Calculated properties

According to PBEsol, Ru2Ge (Fm-3m) has a ΔHf of 0.29 eV/atom.